{"formula": "LaAg4Zn2", "sg": "I4/mmm, #139", "xc": "PBEsol", "remark": "without LO-TO splitting", "highest phonon wavenumber at q = 0 (without LO–TO splitting) [cm^-1]": 186}
{"formula": "Ga3AlAsSb3", "sg": "Pmm2, #25", "case": "(100) in-plane biaxial strain of -2.4%", "xc": "SevenNet-0 (machine-learned potential)", "remark": "without LO-TO splitting", "highest phonon wavenumber at q = 0 (without LO–TO splitting) [cm^-1]": 298}
{"formula": "LaHBrI", "sg": "R3m, #160", "case": "pressure: 1.5 GPa", "xc": "SevenNet-l3i5+D3(BJ) (machine-learned potential)", "remark": "without LO-TO splitting", "highest phonon wavenumber at q = 0 (without LO–TO splitting) [cm^-1]": 1063}
{"formula": "Pt2Ag3", "sg": "R-3m, #166", "xc": "PBEsol", "remark": "without LO-TO splitting", "highest phonon wavenumber at q = 0 (without LO–TO splitting) [cm^-1]": 184}
{"formula": "CoCuPd8", "sg": "Cmmm, #65", "xc": "PBEsol", "remark": "without LO-TO splitting", "highest phonon wavenumber at q = 0 (without LO–TO splitting) [cm^-1]": 239}
{"formula": "HfTiSe6", "sg": "Pm", "case": "on the lattice of HfTiS6", "xc": "rVV10", "remark": "without LO-TO splitting", "highest phonon wavenumber at q = 0 (without LO–TO splitting) [cm^-1]": 312}
{"formula": "stannite Cu2ZnGeTe4", "case": "uniaxially strained by -4.5% along [110]", "xc": "r2SCAN", "remark": "without LO-TO splitting", "highest phonon wavenumber at q = 0 (without LO–TO splitting) [cm^-1]": 229}
{"formula": "Pb4SbBiO", "sg": "I4mm, #107", "xc": "SevenNet-0 (machine-learned potential)", "remark": "doubtful: it relaxed to a cell whose proportions differ from the given one's by over 8%; without LO-TO splitting", "highest phonon wavenumber at q = 0 (without LO–TO splitting) [cm^-1]": 297}